[RhCl(CO)2]2 + O3 thermal ALD of Rh on an Rh(111) substrate, doses: 10 Pa for 2 s then 100 Pa for 10 s, with 5 s purges by a mean-field microkinetic model on rev-vdW-DF2 (worse than guessing on published processes) (remark: this model missed its lab check; the model has no sink for the precursor's carbon, so any that stays limits growth; no growth of Rh, with solid RhO2 favoured; that may be false, as this functional puts deposition too far uphill) => net Rh growth per cycle at 100 °C 0.00 atoms/nm²
Rh(CH2CHCH2)3/purge/SiH2Cl2/purge sequence for thermal RhSi ALD on MnP-structured RhSi(011) with Si termination (cell axes b < a < c), doses: 10 Pa for 2 s then 100 Pa for 10 s, with 5 s purges by a mean-field microkinetic model on optB88-vdW//rev-vdW-DF2 (worse than guessing on published processes) (remark: this model missed its lab check; growth from the precursor alone may be false; the precursor already loosens a ligand as it lands; the model has no sink for the precursor's carbon, so any that stays limits growth; some by-products' volatility is assumed; no growth of RhSi, with solid C favoured; that may be false, as this functional puts deposition too far uphill) => net Rh growth per cycle at 100 °C 0.00 atoms/nm², net Si growth per cycle at 100 °C 0.00 atoms/nm²